r2SCAN+rVV10 run on Li2BaGeSe3S (Cm) finished: electron effective mass = 0.42 m_0
r2SCAN+U run on LaCrF6 (Fm-3m) finished: dE_g/dP = 31.9 meV/GPa, theoretical V(dE_g/dV) = -2.66 eV, theoretical direct-gap volume deformation potential aV = -2.67 eV, logarithmic volume derivative of the magnetic moment = 0.06, K = 83.4 GPa
DFT-r2SCAN run on Mg4RhAu2 (R-3m) finished: reflectance at 450 nm = 56 %, reflectance at 550 nm = 65 %, reflectance at 633 nm = 64 %, reflectance at 650 nm = 63 %
DFT-r2SCAN run on SrPdZnGe2 (I-4m2) finished: unscreened Drude plasma energy = 5.18 eV, minimum unscreened plasma energy over polarizations = 4.90 eV, lowest plasmon frequency = 13.64 eV, percentage of solar radiation absorbed by an opaque slab = 46 %, visible light transmittance of a 10 nm film = 35 %, hyperbolic spectral bandwidth Δ(ħω) = 0.00 eV